Simulation summary

Task: estimate the DFT-r2SCAN result for MgAgAu<sub>2</sub> (I4/mmm).
Answer: imaginary dielectric function ε<sub>2</sub> (interband only) at 3 eV 3.9 and imaginary dielectric function ε<sub>2</sub> (interband only) at 5 eV 4.4

Q: What does DFT-r2SCAN give for Y<sub>2</sub>Ir<sub>3</sub>ZnGa<sub>4</sub> (P-4m2)?
A: The average Bader volume of Y is 15.3 Å3, the average Bader volume of Ir is 25.1 Å3, the average Bader volume of Zn is 14.3 Å3 and the average Bader volume of Ga is 14.6 Å3.

Q: What does DFT-HSE06 give for K<sub>3</sub>InAs<sub>2</sub> (Ibam)?
A: The calculated electronic band gap is 1.29 eV.

Task: estimate the r2SCAN+rVV10 result for K<sub>3</sub>PuSb<sub>2</sub>Te<sub>6</sub> (C2/m).
Answer: formation energy from the elements -0.89 eV per atom

Q: What does r2SCAN+rVV10 shifted to the HSE06 gap give for C<sub>24</sub>H<sub>22</sub>N<sub>4</sub>O<sub>8</sub>S<sub>2</sub> (P-1)?
A: The n<sub>∞</sub> is 1.80, the electronic part of the relative permittivity (ε<sub>el</sub>) is 3.25, the real refractive index (589 nm) is 1.86, the birefringence in the long-wavelength limit is 0.399, the birefringence value (Δn) at λ = 589 nm is 0.452 and the Abbe number is 19.

Task: estimate the r2SCAN+U result for TbIG garnet.
Answer: average Bader charge of Tb 2.23 e, average Bader charge of Fe 1.84 e and average Bader charge of O -1.33 e

Q: What does DFT-r2SCAN give for La2CrO6 (C2/c)?
A: The electron effective mass m<sub>e</sub>* along the b direction is 5.8 m_e, the m<sub>e</sub>* at 7° from c is 16 m_e and the m<sub>n</sub>* at 7° to the bc-plane normal is 36 m_e.

Q: What does r2SCAN+rVV10 give for C<sub>22</sub>H<sub>26</sub>Cl<sub>2</sub>N<sub>6</sub>Pd (P-1)?
A: The E above hull is 235 meV/atom, the cohesive energy per atom is 4.72 eV per atom and the ρ<sub>calc</sub> is 1.68 g/cm^3.

Task: estimate the DFT-r2SCAN result for Ba3In2PaO9 (P-3m1).
Answer: ρλ product along the least favorable axis 92.1 ×10⁻¹⁶ Ω m² and charge-current spin polarization P<sub>j</sub> -95 %

Q: What does DFT-r2SCAN give for HfPd6Pt (P4/mmm)?
A: The single-crystal elastic constant C11 is 316 GPa, the single-crystal elastic constant C12 is 102 GPa, the single-crystal elastic constant C13 is 173 GPa, the single-crystal elastic constant C33 is 251 GPa, the single-crystal elastic constant C44 is 91.7 GPa and the single-crystal elastic constant C66 is 35.6 GPa.

Q: What does r2SCAN+rVV10 give for TiV2Se6 (C2/m)?
A: The electronic density of states at the Fermi level N(E<sub>F</sub>) is 0.25 per eV per atom.

Task: estimate the r2SCAN+rVV10 result for TlAgTe<sub>3</sub> (C2/c).
Answer: conduction-band effective mass along the [101] axis 0.27 m_e, electron effective mass m<sub>e</sub>* along the b direction 0.54 m_e and electron effective mass along an axis tilted 7 degrees from [10−1] 0.60 m_e

Task: estimate the DFT-r2SCAN result for Rh3Pd2 (R-3m).
Answer: formation energy from the elements 0.03 eV per atom

Q: What does DFT-r2SCAN give for MgGaAl<sub>2</sub> (P4/mmm)?
A: The average Bader volume of Mg is 5.9 Å3, the average Bader volume of Ga is 24.1 Å3 and the average Bader volume of Al is 19.4 Å3.

Q: What does DFT-r2SCAN give for LaPd<sub>2</sub>Ga (Pnma)?
A: The atomic volume is 19.9 A^3/atom.

Task: estimate the DFT-r2SCAN result for Ti2Pt2Cu (P4/mbm).
Answer: wavelength of the dip in reflectivity 400 nm and reflectivity at the dip 44 %

Q: What does DFT-r2SCAN give for RbGaBP<sub>2</sub>O<sub>8</sub>(OH) (P2<sub>1</sub>/c)?
A: The E above hull is 0.0 meV/atom, the cohesive energy per atom is 5.29 eV per atom and the ρ<sub>calc</sub> is 3.39 g/cm^3.

Task: estimate the DFT-r2SCAN result for orthorhombic TaPuCsO₆ (Imma, no. 74).
Answer: net magnetic moment μ 0.00 μ_B/atom

Task: estimate the r2SCAN+rVV10 result for K<sub>8</sub>As<sub>2</sub>Po (Immm).
Answer: d<sub>NN</sub>(K–K) 3.37 Å, d<sub>NN</sub>(K–As) 3.38 Å and d<sub>NN</sub>(K–Po) 3.59 Å

Task: estimate the DFT-r2SCAN result for La<sub>3</sub>NbO<sub>4</sub>S<sub>3</sub> (Pna2<sub>1</sub>).
Answer: n(La 5d) per atom summed over filled states 1.4, VBM-referenced center of mass of the occupied La 5d partial DOS -2.93 eV, n(La 4f) per atom summed over filled states 0.2, VBM-referenced center of mass of the occupied La 4f partial DOS -1.86 eV, n(Nb 4d) per atom summed over filled states 2.7 and VBM-referenced center of mass of the occupied Nb 4d partial DOS -4.13 eV

Q: What does DFT-r2SCAN give for Sc<sub>4</sub>Rh<sub>2</sub>PtIn (R-3m)?
A: The calculated E<sub>g</sub> (with SOC) is 0.00 eV.

Q: What does r2SCAN+rVV10 shifted to the HSE06 gap give for monoclinic Ag₂CeBr₈ (C2/m, no. 12)?
A: The refractive index along the b axis at 589 nm is 2.12, the 589 nm refractive index along an indicatrix axis inclined at 20° to a is 2.30 and the refractive index at 41° from [001] at a wavelength of 589 nm is 2.75.

Q: What does DFT-r2SCAN give for Ti<sub>5</sub>Co<sub>4</sub>Zn (P4/mmm)?
A: The average Bader volume of Ti is 10.3 Å3, the average Bader volume of Co is 17.0 Å3 and the average Bader volume of Zn is 18.0 Å3.

Task: estimate the DFT-r2SCAN result for La<sub>2</sub>Rh<sub>2</sub>Ag (Immm).
Answer: Re(ε) at 633 nm 3.3 and ε″(633 nm) 19

Q: What does DFT-r2SCAN give for BaPd<sub>3</sub>Sb (Imma)?
A: The width of the energy range where the principal components of Re ε differ in sign is 0.00 eV and the average interband ε₂ between 800 and 2500 nm is 21.

Task: estimate the DFT-r2SCAN result for TaRhPt<sub>2</sub> (Amm2).
Answer: unscreened Drude plasma energy 2.00 eV, minimum unscreened plasma energy over polarizations 1.83 eV, solar absorptance α<sub>s</sub> (opaque) 43 %, visible transmittance T<sub>vis</sub> at a film thickness of 10 nm 12 %, width of the energy range where the principal components of Re ε differ in sign 0.00 eV and average interband ε₂ between 800 and 2500 nm 34

Q: What does DFT-r2SCAN give for Sc<sub>3</sub>MnPd<sub>12</sub> (P4/mmm)?
A: The single-crystal elastic constant C11 is 199 GPa, the single-crystal elastic constant C12 is 139 GPa, the single-crystal elastic constant C13 is 139 GPa, the single-crystal elastic constant C33 is 199 GPa, the single-crystal elastic constant C44 is 86.9 GPa and the single-crystal elastic constant C66 is 87.0 GPa.

Task: estimate the DFT-r2SCAN result for La<sub>5</sub>RuAg<sub>4</sub> (P4/mmm).
Answer: ρλ product along the least favorable axis 27.9 ×10⁻¹⁶ Ω m² and charge-current spin polarization P<sub>j</sub> 0.0 %

Q: What does DFT-r2SCAN give for Be<sub>2</sub>SiO<sub>4</sub> (beryllium orthosilicate) (R-3)?
A: The bulk modulus B<sub>0</sub> is 191 GPa.
In experiments on it, the bulk modulus is 212.8 GPa (phenacite, single crystal, 298 K, adiabatic).

Q: What does r2SCAN+rVV10 give for HfBi<sub>2</sub> (I4/mcm)?
A: The wavelength of the dip in reflectivity is 700 nm and the reflectivity at the dip is 53 %.

Task: estimate the r2SCAN+rVV10 result for C<sub>6</sub>H<sub>8</sub>CdClO<sub>3</sub>P (C2/c).
Answer: valence band DOS mass 10 m_e, effective valence band density of states (300 K) 8e+20 cm^-3 and energy offset between the first and second valence bands 0.00 eV

Task: estimate the DFT-r2SCAN result for RaMgCr<sub>2</sub>O<sub>8</sub> (P-3m1).
Answer: m<sub>h</sub> (∥ ab) 1.7 m_e